H_i near the o-HfO2(100)/a-SiO2 interface, 1.5 Å deep in the amorphous SiO2 measured from interface #2, number of bonds: 1 to O for charge +1 e, 1 to Hf and 1 to Si for charge -1 e | r²SCAN (remark: one site in one model; a metastable level in HSE06; the H stays a proton, with its electrons on the stack's own atoms; its depth differs with its charge; the same calculation in HSE06 missed its lab check) | CTL (0/-1) relative to the o-HfO2 VBM 1.91 eV